compound & symmetry & system & method & remark & result \\
\hline
W_5 supported on single-layer h-BN & - & no reaction with the surface & PBEsol & the same calculation in r2SCAN+rVV10 missed its lab check & energy of the heaped or upright form less the flat-lying form -1.86 eV \\
OH-terminated m-ZrO₂(-111) (4.5 bridging OH nm⁻²) & - & O atom (in C4H10O3P; bonded to P; accepting an H bond from O) of reacted BuPO3H2 (split into C4H10O3P (on Zr) and H (on O)), at a coverage of 0.75/nm² & PBEsol ΔSCF on r2SCAN+rVV10 geometries & not checked against measurements; other products may be lower & core-level O 1s binding-energy shift (relative to O bonded to P in gaseous BuPO3H2) -1.09 eV \\
clean (2 × 1) Ge(001) surface & - & gain peak (mostly the antisymmetric Si-H stretch of SiH3 bonded to Si) in the infrared difference spectrum (after less before, reacting groups only, field normal to the surface, 20 cm-1 line width) of the step Si2H6(g) → Si2H5* + H* (at neighbouring atoms of two dimers in one row (bare Ge and bare Ge)), 2.6 nm² surface cell & r2SCAN+rVV10 & not checked against measurements; this method's intensities are noisy on Si and Ge, and weak ones by twofold or more; the product may have lower forms & infrared intensity gained (per cell, as that of one line of the same height) 54 km/mol \\
pair of neutral V and Te atoms in vacuum & - & state: lowest found, ratio: interaction energy / unscreened nuclear repulsion energy & scalar-relativistic r2SCAN & not checked against measurements; r2SCAN's free V atom has a configuration that isn't the lowest in CCSD(T) & screening function (1.6 Å apart) 0.00116; screening function (1.8 Å apart) 0.000326; screening function (2 Å apart) -0.000136; screening function (2.2 Å apart) -0.000366 \\
InP & - & B-vacancy pair (BIn–VIn), in the most stable geometry along its diffusion pathway & HSE06 & the same calculation in r2SCAN missed its lab check & lowest principal value of the elastic dipole (positive if it expands the crystal) (charge -3, Fermi level at the valence band top) -25.2 eV; middle principal value of the elastic dipole (positive if it expands the crystal) (charge -3, Fermi level at the valence band top) -24.1 eV; highest principal value of the elastic dipole (positive if it expands the crystal) (charge -3, Fermi level at the valence band top) -20.1 eV \\
Ruddlesden-Popper phase Ba₂HfO₄ & - & film with -2% equibiaxial strain in the (001) plane, I4/mmm symmetry, Ruddlesden-Popper prototype cell axes, a ≤ b & r2SCAN+rVV10 & not checked against measurements & lattice constant a 4.069 Å; lattice constant b 4.069 Å; lattice constant c 13.622 Å; volume per formula unit 112.77 Å³; mean bond angle at the anions that join octahedra 180.0 degrees \\
the reaction MoBr4* → MoBr3* + Br* on Mo(110) & - & - & harmonic transition-state theory on RPBE//rev-vdW-DF2 & the path may rise further; it probably has a faster way to split; only an estimate, as no saddle converged; a reactant or product has no intact minimum; further bonds break past the saddle & log10 of the forward rate constant in s⁻¹ (200 °C) 12.1; log10 of the forward rate constant in s⁻¹ (300 °C) 12.1; log10 of the forward rate constant in s⁻¹ (400 °C) 12.1; log10 of the reaction probability per collision from the gas (300 °C) 0.0 \\
a shorted capacitor of tetragonal (P4mm) PbTiO3 (001) between RuO2-ended SrRuO3(001) electrodes & - & 25 cation planes thick, ending in PbO, cubic perovskite SrRuO3 strained to fit the film, abrupt single-domain model & spin-polarized r2SCAN+rVV10 on geometries relaxed without spin & the same calculation in r2SCAN+rVV10 missed its lab check; carriers spilled into the film in r2SCAN+rVV10, so barriers and fields reflect a pinned band edge, not the interface; includes any change in the interface's bonding & change in the electron barrier on polarization switching (pointing away from the electrode minus toward it) 1.40 eV \\
OsNbTe₄ & Pmn2₁ & relaxed using the r2SCAN functional, a the shortest axis and c the longest & r2SCAN + Boltzmann transport with a constant relaxation time & this method missed its lab check on Hall coefficients for a constant mean free path; without dispersion, so weakly bound layers or chains may lie too far apart; so anisotropic that a polycrystal's value can lie far from the mean & ordinary weak-field Hall coefficient at 295 K (negative if electron-like) (field along a) 34.0 ×10⁻¹⁰ m³/C; ordinary weak-field Hall coefficient at 295 K (negative if electron-like) (field along b) 20.6 ×10⁻¹⁰ m³/C; ordinary weak-field Hall coefficient at 295 K (negative if electron-like) (field along c) 18.5 ×10⁻¹⁰ m³/C; ordinary weak-field Hall coefficient at 295 K (negative if electron-like) (averaged over directions) 24.4 ×10⁻¹⁰ m³/C \\
BiAgO₃ & R-3 & structure optimized with r2SCAN & r2SCAN + Boltzmann transport with a constant relaxation time & this method missed its lab check on Hall coefficients for a constant mean free path; its Fermi surface is small, so slight doping could change this greatly & ordinary weak-field Hall coefficient at 295 K (negative if electron-like) (field along a) -222 ×10⁻¹⁰ m³/C; ordinary weak-field Hall coefficient at 295 K (negative if electron-like) (field along c) -259 ×10⁻¹⁰ m³/C; ordinary weak-field Hall coefficient at 295 K (negative if electron-like) (averaged over directions) -234 ×10⁻¹⁰ m³/C \\
α-quartz SiO2 & P3221 & C on Si's site next to P on Si's site, charge +1, C1 symmetry, local vibrational mode: the 3rd highest of 4, mainly a stretch of O-P & HSE06 at r2SCAN's lattice & its lab check passed, but had no case like this & harmonic wavenumber 1323 cm-1 \\
Ga₂SrH₂ & P-3m1 & structure optimized with r2SCAN & r2SCAN + SOC + Boltzmann transport with a constant relaxation time & the same calculation in r2SCAN missed its lab check on Hall coefficients for a constant mean free path; its Fermi surface is small, so slight doping could change this greatly; the mean Hall coefficient's sign depends on the scattering that is assumed & ordinary weak-field Hall coefficient at 295 K (negative if electron-like) (field along a) -61.0 ×10⁻¹⁰ m³/C; ordinary weak-field Hall coefficient at 295 K (negative if electron-like) (field along c) 332 ×10⁻¹⁰ m³/C; ordinary weak-field Hall coefficient at 295 K (negative if electron-like) (averaged over directions) 70.0 ×10⁻¹⁰ m³/C \\
O interstitial in amorphous In-Ga-Zn-O (In:Ga:Zn = 1:3:2) & - & site of a peroxide dumbbell at defect charge 0, one O lying 1.92 Å from Ga and 2.12 Å from Zn, its partner 1.89 Å from Ga and 2.00 Å from Zn, Fermi level at E_C, half of one O₂ molecule as reference & HISS & a learned potential made the glass; not checked against measurements, and a related check on crystals missed; a single hole may be bound too weakly; one site in one model & formation energy (charge -1) -0.18 eV \\
Si(100) 2×1 with both atoms of every dimer bearing one Cl & - & etch step Cl2(g) → Cl (held as an anion, near the surface but with no covalent bond to it) + Cl (on a further Si and a further Si), with the surface's Si-Si parted (the first reaction of Cl2 near the Si-Si back bond of (*Si)SiCl3; once the site has reacted with 2 Cl2; Ge in place of one of the site's Si neighbours), 1.18 nm² supercell & RPBE//r2SCAN+rVV10 & r2SCAN+rVV10 missed its lab check on barriers; a higher saddle may lie on the way; another bond may react more easily; includes the strain of a crowded layer & activation barrier (from the adsorbed state) 1.56 eV; transition-state energy (relative to the separated reactants) 1.70 eV; reverse barrier 0.25 eV; overall barrier (largest rise from any state to a later one) 1.70 eV \\
bare NiAl(110) & - & O atom (bonded to 2 Al and Ni of the surface; one of 3 alike) of reacted O3 (split into 3 × O (on Al and Ni)), coverage 1.08 per nm² & RPBE ΔSCF on r2SCAN+rVV10 geometries & its lab check passed, but had no case like this; other products may be lower & core-level O 1s binding energy (from the Fermi level, calibrated to one measured line) 529.61 eV \\
bare TiN(100) surface & - & ordered monolayer of the thiol C2H6S (R-SH → RS* + ½ H2, R = ethyl), 3.74 molecules per square nanometre, with 1 in the computational cell & r2SCAN+rVV10 on rev-vdW-DF2 geometries & this kind of calculation missed its lab check; such changes were mostly too negative & change in work function on coating 1.03 eV \\